the Langmuir–Hinshelwood step WCl₆* + Si* → WCl₅* + SiCl* on Si-precovered (14.5 Si per nm²), Si-terminated tetragonal WSi₂(112) (slab cell with a surface area of 1.24 nm²) was studied in harmonic transition-state theory on rev-vdW-DF2 (remark: this method missed its lab check on clean surfaces' barriers; the layer rearranges into a lower form than its reference; an adsorbed state may be short-lived; the surface itself rearranges; the search may have missed a lower arrangement of the layer), where its log10 of the forward rate constant in s⁻¹ (200 °C, per site at unit coverages) equals 2.2, its log10 of the forward rate constant in s⁻¹ (300 °C, per site at unit coverages) equals 4.1 and its log10 of the forward rate constant in s⁻¹ (400 °C, per site at unit coverages) equals 5.4.
Within harmonic transition-state theory on rev-vdW-DF2, the reaction Ti(N(CH3)2)2Cl2* → Ti(N(CH3)2)Cl2* + N(CH3)2* on Si/Ti-terminated C54-TiSi2(131) (axes a < b < c) (remark: this method missed its lab check on barriers; it probably has a faster way to split) is found to have a log10 of the forward rate constant in s⁻¹ (200 °C) of 8.0, a log10 of the forward rate constant in s⁻¹ (300 °C) of 8.8, a log10 of the forward rate constant in s⁻¹ (400 °C) of 9.4, a log10 of the backward rate constant in s⁻¹ (300 °C, per site at unit coverages) of -1.5 and a log10 of the reaction probability per collision from the gas (300 °C) of 0.0.
Within harmonic transition-state theory on RPBE//rev-vdW-DF2, the elementary step AlH(CH₂CHCH₂)* + * → AlH* + CH₂CHCH₂* on Al-terminated NiAl(100) (remark: no saddle, as the path falls straight to the products) is found to have a log10 of the forward rate constant in s⁻¹ (200 °C) of 11.8, a log10 of the forward rate constant in s⁻¹ (300 °C) of 11.9, a log10 of the forward rate constant in s⁻¹ (400 °C) of 12.1 and a log10 of the backward rate constant in s⁻¹ (300 °C, per site at unit coverages) of 3.1.
the elementary step *Hf(NH)Br₃ → *Hf(HBr)NBr₂ on the Hf/N-terminated (100) surface of HfN was studied in harmonic transition-state theory on RPBE//rev-vdW-DF2, where its log10 of the forward rate constant in s⁻¹ (200 °C) equals -17.9, its log10 of the forward rate constant in s⁻¹ (300 °C) equals -12.4, its log10 of the forward rate constant in s⁻¹ (400 °C) equals -8.4 and its log10 of the backward rate constant in s⁻¹ (300 °C) equals 13.1.
Within harmonic transition-state theory on r2SCAN+rVV10//rev-vdW-DF2, the reaction Mo(CO)6* → Mo(CO)5* + CO* on Si-terminated tetragonal MoSi2(112) precovered with 4.8 CH3 per nm² (1.65 nm² cell) (remark: the same calculation in rev-vdW-DF2 missed its lab check on clean surfaces' barriers; the surface itself rearranges; the layer rearranges into a higher form than its reference, and a lower one may exist; may be too fast, as any rise to the separated fragments isn't counted) is found to have a log10 of the forward rate constant in s⁻¹ (200 °C) of -20.8, a log10 of the forward rate constant in s⁻¹ (300 °C) of -15.3, a log10 of the forward rate constant in s⁻¹ (400 °C) of -11.4 and a log10 of the reaction probability per collision from the gas (300 °C, if the layer doesn't block it) of -28.8.
the reaction Al(CH3)3* → Al(CH3)2* + CH3* on Al-terminated θ-CuAl2(001) precovered with 6.8 I per nm² (1.46 nm² cell) was studied in harmonic transition-state theory on RPBE//rev-vdW-DF2 (remark: the surface itself rearranges; the layer rearranges into a higher form than its reference, and a lower one may exist; only an estimate, as no saddle converged; the reactant is unbound in this method, so this means little), where its log10 of the forward rate constant in s⁻¹ (200 °C) equals -3.0, its log10 of the forward rate constant in s⁻¹ (300 °C) equals -0.7 and its log10 of the forward rate constant in s⁻¹ (400 °C) equals 1.0.
Within harmonic transition-state theory on optB88-vdW//rev-vdW-DF2, the reaction H2O* + Cl* → HCl* + OH* on Mo(321) precovered with 7.2 Cl per nm² (1.11 nm² cell) (remark: the same calculation in rev-vdW-DF2 missed its lab check on clean surfaces' barriers) is found to have a log10 of the forward rate constant in s⁻¹ (200 °C, per site at unit coverages) of 4.9, a log10 of the forward rate constant in s⁻¹ (300 °C, per site at unit coverages) of 6.2, a log10 of the forward rate constant in s⁻¹ (400 °C, per site at unit coverages) of 7.2 and a log10 of the backward rate constant in s⁻¹ (300 °C, per site at unit coverages) of 9.9.
the reaction Ir(MeCp)(cod)* → Ir(MeCp)* + cod* on Ir(111) precovered with 5.6 CO per nm² (1.61 nm² cell, cod: 1,5-cyclooctadiene) was studied in harmonic transition-state theory on rev-vdW-DF2 (remark: this method missed its lab check on clean surfaces' barriers; a lower path, on which other bonds change too, may exist; DFT didn't follow the whole path; may be too fast, as any rise to the separated fragments isn't counted), where its log10 of the forward rate constant in s⁻¹ (200 °C) equals -5.7, its log10 of the forward rate constant in s⁻¹ (300 °C) equals -2.2, its log10 of the forward rate constant in s⁻¹ (400 °C) equals 0.3 and its log10 of the reaction probability per collision from the gas (300 °C, if the layer doesn't block it) equals -11.6.
Within harmonic transition-state theory on rev-vdW-DF2, the reaction Ti(CH3)Cp2* → TiCp2* + CH3* on N/Ti-terminated TiN(100) (remark: this method missed its lab check on barriers; the barrier may be far too high, as the path may not begin at the reactant's lowest pose) is found to have a log10 of the forward rate constant in s⁻¹ (200 °C) of -2.8, a log10 of the forward rate constant in s⁻¹ (300 °C) of 0.0, a log10 of the forward rate constant in s⁻¹ (400 °C) of 1.9 and a log10 of the backward rate constant in s⁻¹ (300 °C, per site at unit coverages) of 6.0.
the splitting of surface-bound BOC(CH₃)(CHC(CH₃)(O)) into surface-bound acac and one B adatom on the (100) face of Rh (acac: acetylacetonate) was studied in harmonic transition-state theory on r2SCAN+rVV10//rev-vdW-DF2 (remark: the same calculation in rev-vdW-DF2 missed its lab check on barriers), where its log10 of the forward rate constant in s⁻¹ (200 °C) equals 1.4, its log10 of the forward rate constant in s⁻¹ (300 °C) equals 3.5, its log10 of the forward rate constant in s⁻¹ (400 °C) equals 4.9 and its log10 of the backward rate constant in s⁻¹ (300 °C, per site at unit coverages) equals 4.1.
the reaction Si2Cl6* → SiCl2SiCl3* + Cl* on Co/Si-terminated CoSi(100) precovered with 1.3 iPr-amd per nm² (1.56 nm² cell, iPr-amd: N,N'-diisopropylacetamidinate) was studied in harmonic transition-state theory on optB88-vdW//rev-vdW-DF2 (remark: the same calculation in rev-vdW-DF2 missed its lab check on clean surfaces' barriers; may be too fast, as any rise to the separated fragments isn't counted), where its log10 of the forward rate constant in s⁻¹ (200 °C) equals 12.3, its log10 of the forward rate constant in s⁻¹ (300 °C) equals 12.3, its log10 of the forward rate constant in s⁻¹ (400 °C) equals 12.4 and its log10 of the reaction probability per collision from the gas (300 °C, if the layer doesn't block it) equals 0.0.
the reaction Ru(CO)4* → Ru(CO)3* + CO* on Ru(0001) precovered with 7.9 CO per nm² (1.02 nm² cell) was studied in harmonic transition-state theory on RPBE//rev-vdW-DF2 (remark: a ligand is bound by another atom than usual; only an estimate, as no saddle converged; may be too fast, as any rise to the separated fragments isn't counted), where its log10 of the forward rate constant in s⁻¹ (200 °C) equals 9.5, its log10 of the forward rate constant in s⁻¹ (300 °C) equals 10.0 and its log10 of the forward rate constant in s⁻¹ (400 °C) equals 10.4.
the reaction of adsorbed Al(CH₃) with adsorbed H to give adsorbed Al and adsorbed CH₄ on the Al/Ru-terminated (110) surface of RuAl was studied in harmonic transition-state theory on optB88-vdW//rev-vdW-DF2 (remark: the same calculation in rev-vdW-DF2 missed its lab check on barriers), where its log10 of the forward rate constant in s⁻¹ (200 °C, per site at unit coverages) equals -5.8, its log10 of the forward rate constant in s⁻¹ (300 °C, per site at unit coverages) equals -2.6, its log10 of the forward rate constant in s⁻¹ (400 °C, per site at unit coverages) equals -0.3 and its log10 of the backward rate constant in s⁻¹ (300 °C, per site at unit coverages) equals 1.3.
Within harmonic transition-state theory on rev-vdW-DF2, Si₃H₈* scission to SiH₃SiHSiH₃* + H* over Ni-terminated δ-phase Ni₂Si (100) (lattice axes b < a < c) carrying 5.7 preadsorbed CO per nm² (slab cell with a surface area of 1.05 nm²) (remark: this method missed its lab check on clean surfaces' barriers; the layer rearranges into a higher form than its reference, and a lower one may exist; it may split as it lands) is found to have a log10 of the forward rate constant in s⁻¹ (200 °C) of 8.7, a log10 of the forward rate constant in s⁻¹ (300 °C) of 9.5 and a log10 of the forward rate constant in s⁻¹ (400 °C) of 10.0.
Cl loss from adsorbed AlCl₃ to give AlCl₂* and Cl* on the Al/Rh termination of RhAl(110) in the presence of preadsorbed Rh (15.8 atoms nm⁻²) (slab cell with a surface area of 1.01 nm²) was studied in harmonic transition-state theory on optB88-vdW//rev-vdW-DF2 (remark: the same calculation in rev-vdW-DF2 missed its lab check on clean surfaces' barriers; an adsorbed state may be short-lived; may be too fast, as any rise to the separated fragments isn't counted), where its log10 of the forward rate constant in s⁻¹ (200 °C) equals 11.4, its log10 of the forward rate constant in s⁻¹ (300 °C) equals 11.6 and its log10 of the forward rate constant in s⁻¹ (400 °C) equals 11.8.
the reaction H2* → 2 H* on Al-terminated γ-TiAl(110) precovered with 7.3 I per nm² (slab cell with a surface area of 1.37 nm²) was studied in harmonic transition-state theory on optB88-vdW//rev-vdW-DF2 (remark: the same calculation in rev-vdW-DF2 missed its lab check on clean surfaces' barriers; the surface itself rearranges; the layer rearranges into a lower form than its reference; an adsorbed state may be short-lived; counts from the reactant's rearranged layer; the search may have missed a lower arrangement of the layer; may include a further rebuilding of the surface; the saddle is mainly another motion than the bond's breaking), where its log10 of the forward rate constant in s⁻¹ (200 °C) equals 1.0, its log10 of the forward rate constant in s⁻¹ (300 °C) equals 2.6, its log10 of the forward rate constant in s⁻¹ (400 °C) equals 3.7 and its log10 of the backward rate constant in s⁻¹ (300 °C, per site at unit coverages) equals -9.1.